Computed values

ZrB2 (P6/mmm, no. 191), O bound to the Zr vacancy, O adjacent to 2 B / RPBE on rescaled r2SCAN geometries (remark: not checked against measurements) / binding energy of interstitial O to the vacancy (positive if they attract, without zero-point energy): 1.80 eV / binding energy of interstitial O to the vacancy (positive if they attract, with zero-point energy from r2SCAN): 1.83 eV